{"formula": "boundary diffusion of interstitial F along the [1-10]-axis Σ3 (111) symmetric tilt grain boundary in CsCl-type RhAl", "xc": "DFT (PBEsol)", "remark": "not checked against measurements", "segregation energy from the same defect in bulk RhAl (negative if bound) [eV]": -1.92}